First-principles data

Task: estimate the optB88-vdW//rev-vdW-DF2 result for CH₃-precovered (7.2 nm⁻²), Al-terminated Al₃Ta(110) with adsorbed Ta(CH₃)₃Cl₂ (in-plane cell area 1.4 nm²) (remark: the same calculation in rev-vdW-DF2 missed its lab check on clean surfaces; the layer has a lower arrangement that the search missed).
Answer: adsorption energy (negative if bound) -0.50 eV

Task: estimate the transition-state theory with Eckart tunneling on ωB97M-V//ωB97X-D3(BJ) result for the gas-phase ligand-exchange reaction IrCl(CO)₃ + Si₂H₆ → IrH(CO)₃ + SiH₃SiH₂Cl (remark: not checked against measurements).
Answer: log10 of the reaction probability per collision (100 °C, high-pressure limit) -10.2, log10 of the reaction probability per collision (200 °C, high-pressure limit) -9.3, log10 of the reaction probability per collision (300 °C, high-pressure limit) -8.7 and log10 of the reaction probability per collision (400 °C, high-pressure limit) -8.2